Simulation summary

* zinc-blende indium phosphide (F-43m), complex of Be incorporated on the In sublattice and Mg incorporated on the In sublattice, charge 0, atom: P with 1 Be at 2.21 Å, 1 P at 2.26 Å and 2 In at 2.62 Å, 2.2 Å from the defect: DFT-r2SCAN ground-state Bader charge of P -0.80 e, change in P Bader charge relative to the perfect crystal 0.02 e
* clean α-Al2O3(0001) surface, P atom (bonded to 3 Cl, and to Al of the surface) of intact adsorbed PCl3, coverage 0.73 per nm²: r2SCAN on r2SCAN+rVV10 geometries (remark: at best metastable, as a reacted form is lower) ground-state Bader charge of P 1.62 e
* cubic gallium phosphide, Au incorporated on the Ga sublattice, charge -2: DFT-r2SCAN ⟨q_Bader⟩ over 4 P atoms at 2.4 Å from the defect centre -0.62 e, ⟨q_Bader⟩ over 12 Ga atoms at 3.8 Å from the defect centre 0.79 e
* TaC (Fm-3m), interstitial P, most stable site, P takes a site of C and pushes that atom out, P next to 1 C, host C displaced off the lattice sites: DFT-r2SCAN net Bader charge of phosphorus -0.72 e, Bader atomic volume of phosphorus 13.8 Å3
* P atom occupying an Ru site in amorphous Ru70Ta30, mean over sites: DFT-r2SCAN (remark: a learned potential made the glass) P Bader charge -0.61 e, volume of the Bader basin of P 13.6 Å3, magnetic moment of P 0 μB, nearest-neighbor distance of P 2.34 Å